First-principles data

* wurtzite AlN, Cr-for-Al substitution (Cr_Al), charge -1, spin 2, about C3v symmetry, nucleus: N with 3 Al at 1.83 to 1.85 Å and 1 Cr at 2.07 Å, 2.07 Å from the atom with the most spin, mean of 3 alike: r2SCAN on HSE06 geometries (remark: in a test radical the isotropic part was over 25% off the all-electron value) ¹⁴N Fermi contact hyperfine constant 0.32 MHz, ¹⁴N anisotropic hyperfine constant b (A∥ = a + 2b) -0.40 MHz
* alpha-GaN, B-for-Ga substitution adjacent to a Cd-for-Ga substitution (B_Ga–Cd_Ga), charge 0, spin 1/2, about C1 symmetry, nucleus: N with 1 B at 1.61 Å, 2 Ga at 2.03 to 2.04 Å and 1 Cd at 2.35 Å, with the most spin: r2SCAN on HSE06 geometries (remark: in a test radical the isotropic part was over 25% off the all-electron value) ¹⁴N Fermi contact hyperfine constant 39.7 MHz, ¹⁴N anisotropic hyperfine constant b (A∥ = a + 2b) 26.6 MHz